SiH3SiH2 adsorbed on Si-terminated CoSi2(111) precovered with 2.7 Me-amd per nm² (1.49 nm² cell, Me-amd: N,N'-dimethylacetamidinate) was studied in rev-vdW-DF2 (remark: the layer rearranges into a higher form than its reference, and a lower one may exist; the layer has a lower arrangement that the search missed), where its d_min(Si–Co), adsorbate Si to surface Co equals 2.32 Å, its minimum Si-Si bond length between adsorbate and surface equals 2.55 Å, its largest Si-H bond length inside the adsorbate equals 1.52 Å and its d(Si–Si) in the adsorbate equals 2.37 Å.
Si3H8 adsorbed on Co/Si-terminated CoSi(100) precovered with 3.2 Me-amd per nm² (1.56 nm² cell, Me-amd: N,N'-dimethylacetamidinate) was studied in rev-vdW-DF2 (remark: it may split as it lands; the layer has a lower arrangement that the search missed), where its d_min(Si–Co), adsorbate Si to surface Co equals 2.30 Å, its minimum Si-Si bond length between adsorbate and surface equals 2.73 Å, its d_min(H–Co), adsorbate H to surface Co equals 1.52 Å, its largest Si-H bond length inside the adsorbate equals 1.76 Å and its max. Si-Si bond length (adsorbate) equals 2.41 Å.